First-principles data

CdFe$_2$O$_4$ (cadmium iron oxide) in #141, neutral native O interstitial (O$_{\mathrm{i}}$), 28-atom supercell, referenced to the pure elements by LDA (remark: doubtful: it includes the strain energy of another functional's geometry) → defect formation enthalpy ΔH$_f$ 0.75 eV
Zr$_5$Pb$_3$Sb in #193, neutral Zr on the Pb site (Zr$_{\mathrm{Pb}}$), 36-atom supercell, referenced to the pure elements by r2SCAN+rVV10 → defect formation enthalpy ΔH$_f$ 1.93 eV
SrAuAs in #187, neutral native As interstitial (As$_{\mathrm{i}}$), 36-atom supercell, referenced to the pure elements by SevenNet-0 (machine-learned potential) → defect formation enthalpy ΔH$_f$ 0.84 eV
IrCo$_6$Pt in #187, neutral Co monovacancy (V$_{\mathrm{Co}}$) (site 1 of 2), 24-atom supercell, referenced to the pure elements by PBEsol → defect formation enthalpy ΔH$_f$ 1.96 eV
Sr$_3$IrO$_6$ in #14, neutral Sr monovacancy (V$_{\mathrm{Sr}}$) (8-fold site), 40-atom supercell, referenced to the pure elements by r2SCAN+D3(BJ)-ATM (remark: not the ground state; doubtful: it includes the strain energy of another functional's geometry) → defect formation enthalpy ΔH$_f$ 7.66 eV
In$_2$GaAl$_4$P$_7$ in #8, neutral In monovacancy (V$_{\mathrm{In}}$) (site 1 of 2), 28-atom supercell, referenced to the pure elements by optB88-vdW (remark: doubtful: it includes the strain energy of another functional's geometry) → defect formation enthalpy ΔH$_f$ 3.74 eV
Ta6WC7 in C2/m, neutral C vacancy (site 3 of 4), 56-atom cell, from the pure elements by PBEsol (remark: doubtful) → defect formation enthalpy ΔH$_f$ 0.23 eV
La$_{10}$In$_3$Sb$_3$ in #189, neutral native In interstitial (In$_{\mathrm{i}}$), 32-atom supercell, referenced to the pure elements by r2SCAN+rVV10 → defect formation enthalpy ΔH$_f$ -1.16 eV
In2GaN3 in C2221, neutral N vacancy (next to 2 Ga and 2 In), 24-atom cell, from the pure elements by WC (remark: doubtful: it includes the strain energy of another functional's geometry) → defect formation enthalpy ΔH$_f$ 2.39 eV
Sr$_2$MgGa$_3$Sn$_4$ in #115, neutral Sr on the Sn site (Sr$_{\mathrm{Sn}}$) (site 2 of 3), 30-atom supercell, referenced to the pure elements by MACE-MPA-0 (machine-learned potential) (remark: doubtful: it relaxed to a cell whose proportions differ from the given one's by over 8%) → defect formation enthalpy ΔH$_f$ -0.33 eV
Pb$_6$S$_4$SeTe in #8, neutral Pb monovacancy (V$_{\mathrm{Pb}}$) (next to 5 S), 36-atom supercell, referenced to the pure elements by HSE06 (remark: doubtful: it includes the strain energy of another functional's geometry) → defect formation enthalpy ΔH$_f$ 2.91 eV
InAl$_4$PAs$_4$ in #44, neutral H interstitial (H$_{\mathrm{i}}$), 50-atom supercell, referenced to the pure elements by PBEsol (remark: doubtful) → defect formation enthalpy ΔH$_f$ 1.60 eV
In6N4PAs in P3m1, neutral In vacancy (site 3 of 6), 36-atom cell, from the pure elements by PBEsol → defect formation enthalpy ΔH$_f$ 0.21 eV
Y8Bi3SbTe4 in R-3m, neutral B interstitial, 32-atom cell, from the pure elements by LDA (remark: doubtful: it includes the strain energy of another functional's geometry) → defect formation enthalpy ΔH$_f$ 2.31 eV
Ga$_4$Al$_2$N$_5$P in #8, neutral N monovacancy (V$_{\mathrm{N}}$) (site 4 of 5), 36-atom supercell, referenced to the pure elements by HSE06 (remark: doubtful: it includes the strain energy of another functional's geometry) → defect formation enthalpy ΔH$_f$ 4.32 eV
CaNiSi3 in I4mm, neutral Ni vacancy, 25-atom cell, from the pure elements by r2SCAN+rVV10 → defect formation enthalpy ΔH$_f$ 2.63 eV
Ti$_3$Nb$_2$Ru$_6$Al in #25, neutral Al on the Nb site (Al$_{\mathrm{Nb}}$) (site 2 of 2), 24-atom supercell, referenced to the pure elements by PET-OMat-S (machine-learned potential) → defect formation enthalpy ΔH$_f$ -1.44 eV
CoFe in #99, neutral B interstitial (B$_{\mathrm{i}}$), 32-atom host supercell, Co-rich regime by MACE-MPA-0 (machine-learned potential) → defect formation enthalpy ΔH$_f$ 1.24 eV
K$_2$MgCoH$_6$ in #147, neutral H monovacancy (V$_{\mathrm{H}}$), 30-atom supercell, referenced to the pure elements by LDA (remark: doubtful: it includes the strain energy of another functional's geometry) → defect formation enthalpy ΔH$_f$ 0.52 eV
TiMoSi2C4 in P3m1, neutral Si vacancy (site 2 of 2), 32-atom cell, from the pure elements by vdW-DF3-opt1 → defect formation enthalpy ΔH$_f$ 4.18 eV
Hg$_7$Se$_3$Te$_4$ in #8, neutral Hg monovacancy (V$_{\mathrm{Hg}}$) (site 4 of 7), 42-atom supercell, referenced to the pure elements by PBEsol → defect formation enthalpy ΔH$_f$ 1.37 eV
Ba$_2$LuInSe$_5$ in #4, neutral In monovacancy (V$_{\mathrm{In}}$), 36-atom supercell, referenced to the pure elements by HSE06 → defect formation enthalpy ΔH$_f$ 3.60 eV
AlNbO$_4$ (aluminum orthoniobate) in #15, neutral H interstitial (H$_{\mathrm{i}}$), 24-atom supercell, referenced to the pure elements by PBEsol → defect formation enthalpy ΔH$_f$ 0.81 eV
CsZn2BO3Cl2 in #155, neutral cesium-site vacancy (V(Cs)), 36-atom cell, chemical potentials of the pure elements by PET-OMat-S (machine-learned potential) → defect formation enthalpy ΔH$_f$ 3.74 eV
W$_2$MoSiC$_4$ in #156, neutral Si on the Mo site (Si$_{\mathrm{Mo}}$), 32-atom supercell, referenced to the pure elements by PBEsol → defect formation enthalpy ΔH$_f$ -0.22 eV
Sc2In3Ga3N8 in Cm, neutral In vacancy (site 2 of 3), 32-atom cell, from the pure elements by SevenNet-l3i5 (machine-learned potential) → defect formation enthalpy ΔH$_f$ 5.30 eV
CaPtPdAl$_2$ in #129, neutral Pt on the Al site (Pt$_{\mathrm{Al}}$) (4-fold site), 30-atom supercell, referenced to the pure elements by PBEsol → defect formation enthalpy ΔH$_f$ 0.93 eV
4H-SiC in P63mc, neutral Co interstitial, 72-atom cell, from the pure elements by LDA (remark: doubtful: it includes the strain energy of another functional's geometry) → defect formation enthalpy ΔH$_f$ 4.26 eV
Ga3PSb2 in R3, neutral Ga-on-Sb antisite (site 2 of 2), 24-atom cell, from the pure elements by SCAN+rVV10 (remark: doubtful: it includes the strain energy of another functional's geometry) → defect formation enthalpy ΔH$_f$ 1.26 eV
LaTiAlGe2 in I-4m2, neutral Ti vacancy, 25-atom cell, from the pure elements by r2SCAN → defect formation enthalpy ΔH$_f$ 1.17 eV
Li$_2$SnGeS$_4$ in #8, neutral Ge monovacancy (V$_{\mathrm{Ge}}$), 32-atom supercell, referenced to the pure elements by r2SCAN+SOC (remark: doubtful: it includes the strain energy of another functional's geometry) → defect formation enthalpy ΔH$_f$ 3.17 eV
Ca2Ag in Pnma, neutral Ca-on-Ag antisite, 24-atom cell, Ca-rich by HSE06 (remark: doubtful: it includes the strain energy of another functional's geometry) → defect formation enthalpy ΔH$_f$ 1.20 eV